Computed values

PBEsol on HSE06 geometries gives the point defect Ag_Ga in gallium mononitride (0 charge state, spin-1, near-Cs symmetry) a net spin on all the Ag atoms of 0.45 electrons, a net spin on all the Ga atoms of 0.05 electrons and a net spin on all the N atoms of 1.50 electrons.